DFT results

| Crystal | Space group | Case | Method | Computed Kane energy of the transition across the least direct gap [eV] |
|---|---|---|---|---|
| monoclinic K₂CaSnO₄ | P2/m | gap: HSE06, wavelength: 589, thickness: 500 | r2SCAN | 0.70 |
| hexagonal RbZnP | P6₃/mmc | gap: HSE06, wavelength: 589, thickness: 500 | r2SCAN | 5.00 |